DD-RSH-CAM with spin-orbit coupling predicts that Cs4Li4Cu2Ga2Se5S3 (C2, No. 5) has a theoretical bandgap energy of 3.82 eV.
HSE predicts that Sr5Ru3H16 (R3m, No. 160) has a theoretical bandgap energy of 2.50 eV.
vdW-DF-cx gives TaSeCl (Pmn21, No. 31) a theoretical bandgap energy of 0.00 eV.
HSE gives indium orthophosphate (I41/amd, No. 141) a theoretical bandgap energy of 5.25 eV. In the lab, InPO4 (orthorhombic, Cmcm) shows a band gap of 4.5 eV.